Simulation summary

compound  symmetry  system  functional  result
ordered InGa0.5Al0.5O3  No. 8  -  MACE-MPA-0 (machine-learned potential)  lowest optical phonon frequency at Γ (imaginary shown as negative) 71.52 cm⁻¹
Cu3Au-type AuAg3  -  -  CHGNet 0.3.0 (machine-learned potential)  modulus of rigidity (Hill average) 17.47 GPa; VRH-averaged elastic modulus E 49.04 GPa; C11 100.3 GPa; C12 76.76 GPa; C44 22.74 GPa; Poisson's ratio (Voigt–Reuss–Hill average) 0.403
PdIr3Ge4  No. 6  -  PET-OMat-S (machine-learned potential)  atomic volume 16 Å³/atom
CdGeSb2Te5  No. 156  (0001) biaxial strain, ε = -2%  rev-vdW-DF2  strain perpendicular to the (0001) plane 2.247 %